Q: What does r2SCAN+U give for FeMgO4Sc (Imma, orthorhombic)?
A: The C44 is 99.0 GPa, the C55 is 91.4 GPa and the C66 is 66.4 GPa.

Task: estimate the r2SCAN result for Au4Ga3GeLa2 (P-4m2, tetragonal).
Answer: spectral width of the hyperbolic regime 0.00 eV and mean imaginary dielectric constant ε₂ due to interband transitions at wavelengths of 800 to 2500 nm 31